Simulation summary

monoclinic SbI2 in No. 12 | r2SCAN+D3(BJ) | atomic volume 39.9 A^3/atom